Simulation summary

- Pb5Ge7 (lead germanide) in P3: PET-OMAD-S (machine-learned potential) (remark: without LO-TO splitting) top zone-centre optical mode 230 cm-1
- GeSi2 in Cm, uniaxial strain ε = -2% along [010]: GFN1-xTB (tight binding) cell volume per atom 22.5 A^3/atom
- AlIn4BAs6 in P3m1: PET-OMAD-S (machine-learned potential) cell volume per atom 24.9 A^3/atom
- orthorhombic LuLaO3, uniaxial strain ε = +3% along [001]: SCAN cell volume per atom 14.8 A^3/atom